Computed values

| crystal | case | theory | remark | result |
|---|---|---|---|---|
| AlH(hfac)(ads) on Ru(0001) | hfac: hexafluoroacetylacetonate | RPBE//rev-vdW-DF2 | the same calculation in rev-vdW-DF2 missed its lab check | formation energy relative to Al(s), H₂O(g), CH₄(g), HF(g) and H₂(g) 9.45 eV |
| CH₃CH(CH₃)NCHCNC(CH₂)CH₃/Ni(111) adsorption system | - | RPBE//rev-vdW-DF2 | the same calculation in rev-vdW-DF2 missed its lab check | ΔEf (vs. CH₄(g), NH₃(g), H₂(g)) 10.84 eV |
| SiH₂OCH(CH₂N(CH₃)₂)(CH₃)* on NiSi(111) (Ni/Si termination) | - | RPBE//rev-vdW-DF2 | the same calculation in rev-vdW-DF2 missed its lab check | formation energy, gas references CH₄, NH₃, H₂O, SiH₄ and H₂ 5.26 eV |
| fluorine-on-oxygen substitutional defect in InGaZnO₄ (amorphous, low density, 5.53 g/cm³) | O position, pre-defect bond distances (Å): 1.86 (Ga), 1.94 (Zn), 2.32 (In), 2.40 (In), EC − EF = 0, ref. ½F₂ and ½O₂ | DFT-r2SCAN | a learned potential made the glass; not checked against measurements; one site in one model | defect formation energy, q = +1 -1.00 eV |
| TiCp adsorbed on N/Ti-terminated TiN(100) | - | rev-vdW-DF2 | this method missed its lab check | energy of formation from Ti(s), CH₄(g) and H₂(g) 5.22 eV |
| CHOH adsorbed on Ir(111) precovered with 7.8 CH per nm² | 1.03 nm² cell | r2SCAN+rVV10//rev-vdW-DF2 | the same calculation in rev-vdW-DF2 missed its lab check on clean surfaces | ΔEf (vs. CH₄(g), H₂O(g), H₂(g)) 1.32 eV; shift in adsorption energy vs. the clean surface (positive if weaker) 0.36 eV |
| Mo(321) surface with adsorbed Mo(cyclo[CCHCHCHCHCH])(C₆H₆) | - | RPBE//rev-vdW-DF2 | the same calculation in rev-vdW-DF2 missed its lab check | energy of formation from Mo(s), CH₄(g) and H₂(g) 13.15 eV |
| adsorbed atomic B on Si-terminated TaSi₂(101̄2) | - | RPBE//rev-vdW-DF2 | the same calculation in rev-vdW-DF2 missed its lab check | energy of formation from BH₃(g) and H₂(g) -0.77 eV |